DFT results

Formula; Symmetry; Functional; Remark; Energy relative to the P312 ordering [meV per atom]
Hf1 Nb1 S6 Sn1; P-31m; HSE06+D3(BJ); doubtful: it includes the strain energy of another functional's geometry; -0.932
Ba1 O6 Pt1 Ru1; P-31m; TM; doubtful: it includes the strain energy of another functional's geometry; 18.06
Ba1 Cu1 O6 Te1; P-31m; r²SCAN+D3(BJ); doubtful: it includes the strain energy of another functional's geometry; 259.9
Cl6 Cs1 Fe1 Mn1; P-31c; SOGGA; "not the ground state; doubtful: it includes the strain energy of another functional's geometry"; -0.038